Task: estimate the r²SCAN result for W<sub>4</sub>Ni<sub>2</sub>Rh<sub>3</sub>Ir<sub>7</sub> intermetallic in Pm, #6.
Answer: volume 14.0 Å³ per atom

Q: What does r²SCAN give for hafnium gallium carbide (Hf<sub>4</sub>GaC<sub>3</sub>) in R-3m, #166?
A: The volume is 14.3 Å³ per atom.